cubic perovskite AgNiF3: theory against experiment

Lattice constant a. Calculations give 3.98 Å with HSE06. Measurements give 3.936 Å (cubic perovskite).